Simulation summary

Calculations on TiPdCuAu (I-4m2) with r2SCAN yield a plasma frequency of 4.06 eV, a r.m.s. Fermi speed of 4.40 ×10⁵ m/s, a product of resistivity and mean free path of 14.9 ×10⁻¹⁶ Ω m², a lowest plasma frequency ωp of 2.64 eV, a plasma frequency along the direction where it is highest of 4.60 eV and a ρλ along the most favorable axis of 11.5 ×10⁻¹⁶ Ω m².
Calculations on Y2RuCuC (P4/mmm) with r2SCAN yield a 450 nm reflectance of 45 %, a 550 nm reflectance of 46 %, a 633 nm reflectance of 47 % and a 650 nm reflectance of 47 %.
Calculations on Ag2SnSb (C2/m) with r2SCAN yield an average QTAIM charge of Ag of -0.09 e, an average QTAIM charge of Sn of 0.29 e and an average QTAIM charge of Sb of -0.10 e.
With r2SCAN, we obtain for Ti5Ga2Si (I4/mcm) a nearest-neighbour Ga–Ga distance of 2.50 Å, a closest Ti–Ga contact distance of 2.61 Å and a closest Ti–Si contact distance of 2.73 Å.
Calculations on TiFeRhPt (I-4m2) with r2SCAN yield a formation energy per atom of -0.66 eV atom⁻¹.
Calculations on AgPt2S3 (P-3m1) with r2SCAN yield a bulk modulus divided by modulus of rigidity of 2.90, a longitudinal sound velocity of 3.42 km s⁻¹, a S-wave velocity VS of 1.66 km s⁻¹, an average acoustic velocity of 1.87 km s⁻¹, a ΘD of 209 K and a lower limit of lattice thermal conductivity of 0.53 W/(m K).
Calculations on NiPd3Sb12 (R-3) with r2SCAN+rVV10 yield an average QTAIM charge of Ni of -0.23 e, an average QTAIM charge of Pd of -0.52 e and an average QTAIM charge of Sb of 0.15 e.
With r2SCAN, we obtain for BaRh3Ge2 (Imma) a volume of 18.2 A^3/atom.